Crystal, Symmetry, Functional, a-axis lattice constant [Å], Cell length c [Å], Mass per unit volume [g cm⁻³], Nearest-neighbor distance averaged over all atoms [Å]
W₈Ti, I4/mmm, r2SCAN meta-GGA, 9.514, 3.165, 17.60, 2.730